Calculated properties

Crystal & Space group & System & Method & Remark & Result \\
\hline
MnO & No. 189 & - & HSE03 & - & net moment 2.50 μB per atom \\
(010)-oriented Si3CSn2 surface & No. 8 & 3.8 Å film & HSE06 & doubtful: it includes the strain energy of another functional's geometry & surface energy 0.82 J/m² \\
(10-10)-oriented Sc3Rh4Zn surface & No. 166 & 6.4 Å film & r2SCAN+SOC & doubtful: it includes the strain energy of another functional's geometry & surface energy 2.01 J/m² \\
SnPt4Se10 & No. 164 & neutral point defect Pt_i, 45-atom cell & HSE12s & doubtful: the cells may differ in a second way, such as a distortion that only some of them made, so their differences needn't come from the stated change & density of states within about 0.4 eV of the Fermi level 0.123 states/eV per atom \\
Tl2Cu2ZrS4 & C2/m & (010) surface, 5.6 Å film & r2SCAN & - & electron affinity 3.49 eV \\
(11-20)-oriented IrCo3Ni surface & No. 160 & 6.4 Å film & r2SCAN & - & surface energy 2.47 J/m² \\
ScIn2AlN4 & I-4 & - & r2SCAN+D3(BJ) & - & energy of formation -0.93 eV per atom \\
cubic double perovskite Sr2AlTaO6 & - & point defect Mn_Al, 1 in 4 & PBEsol+SOC & - & largest orbital moment on one atom, in size 0.010 μB \\
B1 AlN & - & - & r2SCAN & - & hole mass (harmonic mean over directions) 0.583 m_e \\
(001)-oriented ScNiP surface & No. 62 & 3.5 Å film & HSE06 & doubtful: it includes the strain energy of another functional's geometry & surface energy 1.89 J/m² \\
Pt6Ge3Si & Amm2 & (010) surface, 3.5 Å film & HSE03 & - & calculated smallest direct gap 0.364 eV \\
PdCd3 & No. 194 & - & PBEsol & - & volume 19.3 Å³ per atom \\
Cs2MnF2Cl4 & I4/mmm & (100) surface, 13.8 Å film & HSE06 & - & calculated band gap 2.02 eV \\
trigonal BaSi2 & P-3m1 & neutral Ba vacancy, 27-atom cell, Ba-rich & PBEsol & - & defect formation energy 2.82 eV \\
Ca2Au2AsSb & P3m1 & neutral Ca vacancy (site 1 of 2), 24-atom cell, from the pure elements & HSE06 & doubtful: it includes the strain energy of another functional's geometry & defect formation energy 2.96 eV \\
CaY2O2 & I4/mmm & (101) surface, 11.3 Å film & r2SCAN & - & work function 2.54 eV \\
Na2TcI6 & R-3 & Cl substituting for I, 1 in 24 & vdW-DF & - & density of states within about 0.4 eV of the Fermi level 0.836 states/eV per atom \\
RaAlO6I & No. 149 & neutral point defect Al_i, 27-atom cell, from the pure elements & r2SCAN & doubtful: the cell's symmetry or starting geometry may have kept it from a lower structure & defect formation energy 3.07 eV \\
YZrCo2 & P4/mmm & - & HSE06 & - & calculated band gap 0.00 eV \\
Ca8Ga2Si & No. 12 & - & HSE06 & - & density of states within about 0.4 eV of the Fermi level 0.428 states/eV per atom \\
Y3SbO6 & No. 148 & - & PBEsol & - & volume 15.0 Å³ per atom \\
Cd3ZnTe4 & No. 6 & neutral point defect Cd_Zn, 32-atom cell & r2SCAN & - & mean outward shift of the defect site's first shell of neighbours 0.152 Å; largest shift of a host atom 0.160 Å \\
LaRuAsO & No. 129 & - & PBEsol & - & energy of formation -1.93 eV per atom \\
NiCu2 & P-3m1 & - & r2SCAN+rVV10 & - & calculated band gap 0.00 eV \\